Computed values

Crystal  Symmetry  Functional  Result
NaUI4Br2  C2  r²SCAN+U  mean Bader basin volume (Na) 10.5 Å³; mean Bader basin volume (U) 20.0 Å³; mean Bader basin volume (I) 52.6 Å³; mean Bader basin volume (Br) 43.6 Å³
monoclinic Sr2InBiAs  P21/m  r²SCAN+rVV10  mean Bader basin volume (Sr) 21.1 Å³; mean Bader basin volume (In) 27.5 Å³; mean Bader basin volume (Bi) 44.4 Å³; mean Bader basin volume (As) 42.7 Å³
orthorhombic La3Ni3Si7  Amm2  DFT (r2SCAN)  mean Bader basin volume (La) 20.4 Å³; mean Bader basin volume (Ni) 14.8 Å³; mean Bader basin volume (Si) 17.5 Å³
TiV2Ir9  P4/mmm  DFT (r2SCAN)  mean Bader basin volume (Ti) 8.3 Å³; mean Bader basin volume (V) 8.4 Å³; mean Bader basin volume (Ir) 15.8 Å³
orthorhombic Ca5VN5  Pbcm  DFT (r2SCAN)  mean Bader basin volume (Ca) 13.1 Å³; mean Bader basin volume (V) 8.2 Å³; mean Bader basin volume (N) 18.8 Å³
triclinic C8H6N2O2  P-1  r²SCAN+rVV10  mean Bader basin volume (C) 9.5 Å³; mean Bader basin volume (H) 4.5 Å³; mean Bader basin volume (O) 15.0 Å³; mean Bader basin volume (N) 19.7 Å³
tetragonal SrYMg2  P4/mmm  DFT (r2SCAN)  mean Bader basin volume (Sr) 24.9 Å³; mean Bader basin volume (Y) 26.2 Å³; mean Bader basin volume (Mg) 38.4 Å³
orthorhombic calcium oxalate (CaC2O4)  Pmna  DFT (r2SCAN)  mean Bader basin volume (Ca) 12.1 Å³; mean Bader basin volume (C) 5.2 Å³; mean Bader basin volume (O) 17.2 Å³
tetragonal LaMnIrSi2  I-4m2  DFT (r2SCAN)  mean Bader basin volume (La) 20.2 Å³; mean Bader basin volume (Mn) 12.3 Å³; mean Bader basin volume (Ir) 23.2 Å³; mean Bader basin volume (Si) 16.4 Å³
C17H11N2O4Re  P-1  r²SCAN+rVV10  mean Bader basin volume (N) 12.5 Å³; mean Bader basin volume (H) 6.3 Å³; mean Bader basin volume (Re) 13.5 Å³; mean Bader basin volume (C) 10.6 Å³; mean Bader basin volume (O) 18.7 Å³
trigonal CaTiPt2Ga2  P-3m1  DFT (r2SCAN)  mean Bader basin volume (Ca) 13.9 Å³; mean Bader basin volume (Ti) 10.3 Å³; mean Bader basin volume (Pt) 27.0 Å³; mean Bader basin volume (Ga) 16.4 Å³
tetragonal Pt2TiAl  I4/mmm  DFT (r2SCAN)  mean Bader basin volume (Pt) 22.5 Å³; mean Bader basin volume (Ti) 9.1 Å³; mean Bader basin volume (Al) 6.3 Å³
tetragonal potassium manganese fluoride  I4/mcm  r²SCAN+U  mean Bader basin volume (K) 18.7 Å³; mean Bader basin volume (Mn) 9.6 Å³; mean Bader basin volume (F) 14.9 Å³
orthorhombic Ba3Ca3Ag4  Amm2  DFT (r2SCAN)  mean Bader basin volume (Ba) 32.8 Å³; mean Bader basin volume (Ca) 26.1 Å³; mean Bader basin volume (Ag) 42.8 Å³
orthorhombic Hf6ZrIn  Amm2  DFT (r2SCAN)  mean Bader basin volume (Hf) 21.8 Å³; mean Bader basin volume (Zr) 19.7 Å³; mean Bader basin volume (In) 27.5 Å³
orthorhombic La3Au8Sn3  Immm  DFT (r2SCAN)  mean Bader basin volume (La) 22.3 Å³; mean Bader basin volume (Au) 23.7 Å³; mean Bader basin volume (Sn) 22.5 Å³
rhombohedral BaCa2MgAu4  R-3m  DFT (r2SCAN)  mean Bader basin volume (Ba) 29.2 Å³; mean Bader basin volume (Ca) 13.9 Å³; mean Bader basin volume (Mg) 7.1 Å³; mean Bader basin volume (Au) 35.0 Å³
monoclinic Pu(OH)2Cl  P21/m  r²SCAN+U  mean Bader basin volume (Pu) 17.9 Å³; mean Bader basin volume (O) 13.0 Å³; mean Bader basin volume (H) 2.5 Å³; mean Bader basin volume (Cl) 27.3 Å³
Ca2Ni4AlSi3  P-4m2  DFT (r2SCAN)  mean Bader basin volume (Ca) 12.4 Å³; mean Bader basin volume (Ni) 17.1 Å³; mean Bader basin volume (Al) 8.1 Å³; mean Bader basin volume (Si) 17.1 Å³
tetragonal BaSr2CaAu  P4/mmm  DFT (r2SCAN)  mean Bader basin volume (Ba) 54.6 Å³; mean Bader basin volume (Sr) 33.2 Å³; mean Bader basin volume (Ca) 38.3 Å³; mean Bader basin volume (Au) 67.2 Å³
CsKPuF6  P-31c  r²SCAN+U  mean Bader basin volume (Cs) 38.3 Å³; mean Bader basin volume (K) 20.1 Å³; mean Bader basin volume (Pu) 16.7 Å³; mean Bader basin volume (F) 18.8 Å³
tetragonal LaAu5In  I-4m2  DFT (r2SCAN)  mean Bader basin volume (La) 20.9 Å³; mean Bader basin volume (Au) 21.4 Å³; mean Bader basin volume (In) 16.2 Å³
orthorhombic YMg4Ag  Pmma  DFT (r2SCAN)  mean Bader basin volume (Y) 22.4 Å³; mean Bader basin volume (Mg) 15.6 Å³; mean Bader basin volume (Ag) 50.8 Å³
monoclinic CsK3Cd2Pb2  Pm  DFT (r2SCAN)  mean Bader basin volume (Cs) 43.8 Å³; mean Bader basin volume (K) 27.6 Å³; mean Bader basin volume (Cd) 41.3 Å³; mean Bader basin volume (Pb) 60.5 Å³
tetragonal WPd12Al3  P4/mmm  DFT (r2SCAN)  mean Bader basin volume (W) 13.6 Å³; mean Bader basin volume (Pd) 16.5 Å³; mean Bader basin volume (Al) 7.6 Å³
tetragonal CuGaCl4  P-42c  DFT (r2SCAN)  mean Bader basin volume (Cu) 15.0 Å³; mean Bader basin volume (Ga) 11.1 Å³; mean Bader basin volume (Cl) 30.9 Å³
trigonal SrNiCuSi  P-3m1  DFT (r2SCAN)  mean Bader basin volume (Sr) 20.2 Å³; mean Bader basin volume (Ni) 17.4 Å³; mean Bader basin volume (Cu) 16.9 Å³; mean Bader basin volume (Si) 21.0 Å³
Ca6N3IF2  P-3m1  DFT (r2SCAN)  mean Bader basin volume (Ca) 13.2 Å³; mean Bader basin volume (N) 20.8 Å³; mean Bader basin volume (I) 37.2 Å³; mean Bader basin volume (F) 16.7 Å³
orthorhombic Pr2Ni2I  Cmcm  r²SCAN+rVV10  mean Bader basin volume (Pr) 23.2 Å³; mean Bader basin volume (Ni) 18.7 Å³; mean Bader basin volume (I) 40.7 Å³
orthorhombic ScZr2N3  Immm  DFT (r2SCAN)  mean Bader basin volume (Sc) 8.8 Å³; mean Bader basin volume (Zr) 11.4 Å³; mean Bader basin volume (N) 13.1 Å³
Sr2PtZn3Sn4  P-4m2  DFT (r2SCAN)  mean Bader basin volume (Sr) 20.3 Å³; mean Bader basin volume (Pt) 27.8 Å³; mean Bader basin volume (Zn) 19.5 Å³; mean Bader basin volume (Sn) 28.3 Å³
monoclinic C8H12CuN6O8  P21/c  r²SCAN+rVV10  mean Bader basin volume (Cu) 9.3 Å³; mean Bader basin volume (C) 9.3 Å³; mean Bader basin volume (O) 15.2 Å³; mean Bader basin volume (N) 10.7 Å³; mean Bader basin volume (H) 4.1 Å³